DFT results

r2SCAN predicts that diffusion of Al within the plane of the Σ3 (111)/[11̄0] symmetric tilt GB of FCC Ir (remark: this method missed its lab check) has an E_seg relative to the most stable bulk Ir site (negative = bound) of -0.14 eV.
r2SCAN predicts that Re diffusion along the coincidence interface of Ir(111) with Ti-terminated TiN(111) (matched at 16:13 surface cells, rotated by 13.9°, TiN strained by 0.8% and 0.8%) (remark: this method missed its lab check; an idealized interface; metastable, as the host can rebuild around the defect; not relaxed in its magnetic state) has an E_seg relative to the most stable bulk Ir site (negative = bound) of 0.19 eV.